According to PET-OMat-S+D3(BJ) (machine-learned potential), half-Heusler YNiBi in F-43m (-1% biaxial strain in the (001) plane) (remark: without LO-TO splitting) has a highest-frequency Γ mode without LO–TO splitting of 194 cm⁻¹.

At the DFT (PBEsol) level, orthorhombic W2Ru5Co in Amm2 shows a mean atomic volume of 13.5 A^3/atom.

At the rev-vdW-DF2 level, trigonal Li2TeCl6 in P-31m (under uniaxial strain of +4.5% in the [1-100] direction, other dimensions fixed) shows a strain energy of 5.549 meV atom⁻¹ and a uniaxial stress σ (positive in tension) of 1.576 GPa.

At the r2SCAN meta-GGA level, rhombohedral CrNiF6 in R-3 (under biaxial strain of -3% in the (0001) plane, other dimensions fixed) shows a highest spin moment of any atom of 1.821 Bohr magnetons, a strain energy of 5.749 meV atom⁻¹ and a ⟨σ∥⟩ (tension positive) of -3.021 GPa.

According to MACE-MPA-0 (machine-learned potential), MoRuCu in I4mm (remark: doubtful: the cell is unstable against strain in DFT) has a c11 of 232.7 GPa, a c12 of 246.0 GPa, a c13 of 195.3 GPa, a c33 of 366.9 GPa and a c44 of 114.8 GPa.

According to DFT-LDA, trigonal PtCo4Ni in P3m1 has a mean atomic volume of 11.1 A^3/atom.

At the SevenNet-0 (machine-learned potential) level, La2Ni4CuSi3 in P-4m2 shows a compression modulus of 115 GPa.

According to DFT-LDA, BaIn2O4 in R-3m (remark: doubtful: it includes the strain energy of another functional's geometry) has an E_f of -2.07 eV atom⁻¹.

According to evGW0@r2SCAN, trigonal ordered Ga0.625Al0.375Te0.375Se0.625 in P3m1 has a calculated E_gap of 1.50 eV.

At the LMBJ level, rhombohedral magnesium metagermanate in R32 shows an electron effective mass of 0.42 mₑ.

According to MACE-MPA-0 (machine-learned potential), alpha-ferric oxide in R-3c (strained +1.12% in shear between [11-20] and [0001]) has a strain energy of 0.281 meV atom⁻¹ and a shear stress of 0.732 GPa.

According to r2SCAN+D3(BJ)-ATM, monoclinic BaSbSe2F in P2_1/c has an E_f of -1.94 eV atom⁻¹.